DFT results

DFT-LDA predicts that InGaScAlO$_6$ (Cm) (remark: doubtful: it includes the strain energy of another functional's geometry) has a formation energy referenced to the Cm phases of InGaAl$_2$O$_6$ and InGaSc$_2$O$_6$ of 12.94 meV/atom.